Computed values

- (112) BiAg2Pd5 surface (I4/mmm): r2SCAN meta-GGA workfunction 4.5 eV
- (10-11) Zr6O surface (P-31m): r2SCAN meta-GGA workfunction 3.3 eV
- (510) Au3Cu7 surface (C2/m): r2SCAN meta-GGA workfunction 4.9 eV
- (101) Pt2Ni3 surface (P-1): r2SCAN meta-GGA workfunction 4.7 eV
- (211) A15 PdV3 surface: r2SCAN meta-GGA workfunction 4.0 eV
- (21-31) Zn3RuSc2 surface (R-3m): r2SCAN meta-GGA workfunction 3.6 eV
- Zr2Zn (I4/mmm), (105) surface: r2SCAN meta-GGA workfunction 3.8 eV
- (211) elemental silver surface: r2SCAN+rVV10 workfunction 4.3 eV; vs expt.: Ag (Fm-3m): work function = 4.26 eV (pure bulk)
- (101) Tl2Pd surface (I4/mcm): r2SCAN meta-GGA workfunction 3.9 eV
- Ti3H2 (Immm), (110) surface: r2SCAN meta-GGA workfunction 4.3 eV
- (111) Ta4CN surface (C2/m): r2SCAN meta-GGA workfunction 4.0 eV
- (11-26) Hf3O surface (R-3c): r2SCAN+rVV10 workfunction 3.5 eV